At the optB88-vdW level, a neutral tin vacancy defect (VSn) in MnO6SnY2 (space group R3, #146) (vs. pure elements, 40 atoms/cell) (remark: doubtful: it includes the strain energy of another functional's geometry) shows a defect formation energy of 0.08 eV. At the r²SCAN level, a neutral barium vacancy defect (VBa) (site 2 of 2) in Ba3O9SnTi2 (space group P-3m1, #164) (vs. pure elements, 30 atoms/cell) shows a defect formation energy of 9.75 eV. At the PBEsol level, an iron substitutional on ruthenium (FeRu) in CoRu2Sc3 (space group C2/m, #12) (on 1 of 8 sublattice sites) shows a density of states within about 0.4 eV of the Fermi level of 0.845 states/eV per atom, a spin polarisation near the Fermi level of -19.37 %, a net spin moment of the cell of 1.85 μB and a largest spin moment on one atom of 1.661 μB. According to r2SCAN+rVV10, the (101) surface of LaYAu4 (space group P4/mmm) (10.4 Å film) has a density of states within about 0.2 eV of the Fermi level of 0.482 states/eV per atom. At the TM level, La3P2S (11-20) (space group P-3m1, #164) (10.5 Å thick layer) shows a density of states within about 0.2 eV of the Fermi level of 0.255 states/eV per atom. At the TASK level, rubidium hexabromotellurate (101) (space group I4/m, #87) (6.2 Å thick layer) shows an ionization potential of 6.38 eV. According to HSE06, the (100) surface of BaPd2GeAs (space group I4/mmm) (8.8 Å film) has a work function of 3.54 eV. According to r²SCAN, a neutral gallium vacancy defect (VGa) (site 3 of 3) in Al3As2Ga3P4 (space group Cm, #8) (36-atom simulation cell) has a mean outward shift of the defect site's first shell of neighbours of -0.081 Å and a largest shift of a host atom of 0.178 Å. At the PET-MAD-S 1.6 (machine-learned potential) level, a lutetium substitutional on cadmium (LuCd) in B1 cadmium selenide (on 1 of 16 sublattice sites) shows a substitution energy of -3.47 eV. At the BEEF-vdW level, Ga2ScY2 (space group P4/mbm, #127) shows a density of states within about 0.4 eV of the Fermi level of 1.062 states/eV per atom. At the HSE06 level, AgPd (11-20) (space group P-6m2, #187) (7.0 Å thick layer) (remark: doubtful: it includes the strain energy of another functional's geometry) shows a surface energy of 1.19 J/m². At the PBEsol level, Ti substituting for Zr in Hf2Zr2Al3 (space group P6/mmm) (1 in 12) shows a density of states within about 0.4 eV of the Fermi level of 0.593 states/eV per atom. At the PBEsol level, Ca3InO (11-20) (space group P6_3/mmc, #194) (10.2 Å thick layer) shows a density of states within about 0.2 eV of the Fermi level of 0.720 states/eV per atom. At the mBJ level, C substituting for O (site 1 of 2) in ZnTa2O6 (space group P42/mnm) (8.33% C) shows a net spin moment of the cell of 2 μB and a largest spin moment on one atom of 0.789 μB. At the HSE06 level, LaRuSn (space group C2/m, #12) shows a computed band gap of 0.00 eV. According to PBEsol, Al4La2Pd3Pt (space group P-4m2, #115) has a density of states within about 0.4 eV of the Fermi level of 0.737 states/eV per atom. According to PBEsol, Al2SSeTe (space group Cc, #9) has a transverse speed of sound in a polycrystal of 2.236 km/s and an elastic Debye temperature of 247.3 K. At the GW (G0W0@HSE06) level, a neutral sulfur vacancy defect (VS) (next to 3 Cd and 1 Hg) in CdHg2S4Zn (space group R3m, #160) (32-atom simulation cell) shows a computed widest gap near the Fermi level of 1.797 eV and a computed gap between filled and empty levels of 1.797 eV. According to r2SCAN+D3(BJ), Bi substituting for S (site 1 of 2) in SrCa5S6 (space group C2/m) (1 in 18) has a net spin moment of the cell of 1 μB and a largest spin moment on one atom of 0.425 μB. According to r2SCAN+SOC, Al5Ta4 (space group I4/mmm, #139) has a density of states within about 0.4 eV of the Fermi level of 0.369 states/eV per atom. According to PET-OMAD-S+D3(BJ) (machine-learned potential), InGaS2 (space group P63mc) (remark: without LO-TO splitting) has a top optical phonon of 334 cm⁻¹. According to LDA, a fluorine substitutional on oxygen (FO) (site 1 of 2) in β-CO2Rb (on 1 of 16 sublattice sites) has a net spin moment of the cell of 1 μB and a largest spin moment on one atom of 0.429 μB. According to SOGGA, Ba substituting for K in KAs2 (space group C2/m) (1 in 12) has a computed gap between filled and empty levels of 0.000 eV. At the PBEsol level, a rubidium substitutional on barium (RbBa) (site 1 of 2) in AlBaGe (space group P6_3/mmc, #194) (on 1 of 16 sublattice sites) shows a density of states within about 0.4 eV of the Fermi level of 0.500 states/eV per atom.